| compound | system | functional | remark | ΔG‡(25 °C, largest rise from reactants or any earlier minimum) [kJ/mol] |
|---|---|---|---|---|
| H3PO4-mediated Sc–O bond scission in the Sc2O3 model cluster Sc(OH)F(H2O)-OSc(OH)2(H2O) in water | 1 M etchant, 3 extra explicit solvent waters, competing path to the lowest found, bond from metal to incoming group forms first | ωB97M-V/SMD//B3LYP-D4 | this method missed its lab check; the metal has fewer neighbors than in many solids, so may react far more easily than its film; the metal may hold too few waters; ωB97M-V's barriers on metals are below measured ones; forms with a further bridge, which can be much lower, were left out | 52.1 |